{"compound": "Mg₃RhCu₂", "space_group": "P3̄m1", "system": "neutral antisite magnesium on the copper sublattice (MgCu), 36-atom supercell, referenced to the pure elements", "method": "r2SCAN+D3(BJ)-ATM", "remark": "doubtful: it includes the strain energy of another functional's geometry", "formation energy E_f [eV]": 0.22}